YPS (Pnma), Cl dopant on a S site (Cl(S)), 4c site (0.49, 0.25, 0.69), most favorable growth conditions for this defect; r2SCAN with HSE06 band edges; formation energy (charge +1, Fermi level at VBM) -0.57 eV; formation energy (charge 0, Fermi level at VBM) 0.32 eV
K2Mg2AsP (P4mm); r2SCAN+rVV10 with HSE06 band edges; p-type pinning energy E_pin(p) − E_VBM -0.42 eV; E_C − E_F at the n-type dopability limit -0.19 eV
C1b PtMnSb; r²SCAN; size of the spin moment per manganese atom with spin-orbit interaction included 4.11 μB; total spin magnetic moment with spin-orbit coupling 4.15 μB per formula unit
MgSr2H6 (P-3m1), Al dopant on a Mg site (Al(Mg)); r2SCAN with HSE06 band edges; (+1/0) charge transition level above the VBM 3.70 eV; (+1/0) charge transition level below the CBM 0.02 eV